Compound  Space group  System  Theory  Result
Bi2O6Ru(20-1) slab  #12  O-terminated, with O, O and RuO beneath  DFT (r2SCAN)  local magnetic moment of the topmost Ru atoms 0.27 Bohr magnetons
GdBe13  Fm-3c  (100) surface, ending in half a plane of Gd over 2 Be  DFT (r2SCAN)  local magnetic moment of the topmost Gd atoms 7.17 Bohr magnetons
ThCr2Si2-type LaCo2Si2  I4/mmm  (001) surface, ending in half a plane of La over Si  DFT (r2SCAN)  local magnetic moment of the topmost Co atoms 0.88 Bohr magnetons
MnV4Se8  F-43m  (110) surface, ending in Se (out of VSe) over half a plane of Se, V (out of VSe) and MnV2Se4  DFT (r2SCAN)  local magnetic moment of the topmost V atoms 0.90 Bohr magnetons; local magnetic moment of the topmost Mn atoms 4.21 Bohr magnetons
Cu2Ti(110) slab  #63  Cu-terminated, with Ti beneath  DFT (r2SCAN)  local magnetic moment of the topmost Ti atoms 0.68 Bohr magnetons
FeMo2S4  C2/c  (10-1) surface, ending in 2 S over S  DFT (r2SCAN)  local magnetic moment of the topmost Fe atoms 3.22 Bohr magnetons
FeLaSi2(150) slab  #63  Fe-terminated, with Si beneath  DFT (r2SCAN)  local magnetic moment of the topmost Fe atoms 2.53 Bohr magnetons
K6CoS4  P63mc  (10-10) surface, ending in K over 2 K  r2SCAN+rVV10  local magnetic moment of the topmost Co atoms 2.41 Bohr magnetons
B2CoIr5Mg2(110) slab  #127  terminated by a half layer of Co, with MgIr2 beneath  DFT (r2SCAN)  local magnetic moment of the topmost Co atoms 2.18 Bohr magnetons
CaCoF6Ni(100) slab  #102  terminated by 2 F, with F beneath  r2SCAN+U  local magnetic moment of the topmost Ni atoms 1.71 Bohr magnetons; local magnetic moment of the topmost Co atoms 2.55 Bohr magnetons
FeGeMn(100) slab  #59  FeGeMn-terminated, with FeGeMn beneath  DFT (r2SCAN)  local magnetic moment of the topmost Mn atoms 3.96 Bohr magnetons; local magnetic moment of the topmost Fe atoms 2.76 Bohr magnetons
delafossite AgO2Yb(01-12) slab  -  O-terminated, with YbAg beneath  DFT (r2SCAN)  local magnetic moment of the topmost Yb atoms 0.87 Bohr magnetons